DFT results

AgPt [Pm-3m] by PET-OMat-S (machine-learned potential) => E − E(P63/mmc) 214.0 meV atom⁻¹
BN [Fm-3m] by LDA => E − E(P63/mmc) 1649 meV atom⁻¹
elemental silver (Ag) [R-3m] by revPBE (remark: doubtful: it includes the strain energy of another functional's geometry) => E − E(P63/mmc) 0.73 meV atom⁻¹
rhombohedral graphite (C) [R-3m], started as C2/m by optB86b-vdW => E − E(P63/mmc) 0.15 meV atom⁻¹
WC-type molybdenum mononitride [P-6m2] by PBE+D2 (remark: doubtful: it includes the strain energy of another functional's geometry) => E − E(P63/mmc) 90.36 meV atom⁻¹
hexagonal iron monotelluride, started as Pnma by LAK (remark: doubtful: it includes the strain energy of another functional's geometry) => E − E(P63/mmc) 5.42 meV atom⁻¹
cubic BaZrO3 [Pm-3m], started as P4mm by BLYP (remark: doubtful: it includes the strain energy of another functional's geometry) => E − E(P63/mmc) -50.25 meV atom⁻¹
MoP [P63/mmc], started as NiAs type by TPSS (remark: doubtful: it includes the strain energy of another functional's geometry) => E − E(P63/mmc) 30.64 meV atom⁻¹
SrO [P4/nmm] by MS2 (remark: doubtful: it includes the strain energy of another functional's geometry) => E − E(P63/mmc) 195.3 meV atom⁻¹
BeNaAs [F-43m] by GGA-PBEsol (remark: doubtful: it includes the strain energy of another functional's geometry) => E − E(P63/mmc) 291.0 meV atom⁻¹
indium(II) sulfide (InS) [P-6m2] by r²SCAN+rVV10 => E − E(P63/mmc) 0.18 meV atom⁻¹
HfN [P-6m2] by r²SCAN (remark: doubtful: it includes the strain energy of another functional's geometry) => E − E(P63/mmc) 389.1 meV atom⁻¹
TiGe [P63/mmc], started as wurtzite by WC (remark: doubtful: it includes the strain energy of another functional's geometry) => E − E(P63/mmc) 0.40 meV atom⁻¹
Mg₂Sr [Cmcm] by r²SCAN (remark: doubtful: it includes the strain energy of another functional's geometry) => E − E(P63/mmc) 86.13 meV atom⁻¹
alpha-quartz silicon dioxide by rigid-ion Morse (force field) => E − E(P63/mmc) -72.78 meV atom⁻¹
copper monoselenide (CuSe) [Fm-3m] by LDA (remark: doubtful: it includes the strain energy of another functional's geometry) => E − E(P63/mmc) 6.80 meV atom⁻¹
cubic strontium titanium oxide [Pm-3m] by MACE-MPA-0 (machine-learned potential) => E − E(P63/mmc) -41.98 meV atom⁻¹
sodalite-type magnesia by GGA-PBE (remark: doubtful: it includes the strain energy of another functional's geometry) => E − E(P63/mmc) 92.94 meV atom⁻¹
scandium mononitride (ScN) [P-6m2] by r²SCAN (remark: doubtful: it includes the strain energy of another functional's geometry) => E − E(P63/mmc) 428.7 meV atom⁻¹
beta-Sn [I41/amd] by revTPSS (remark: doubtful: it includes the strain energy of another functional's geometry) => E − E(P63/mmc) -100.3 meV atom⁻¹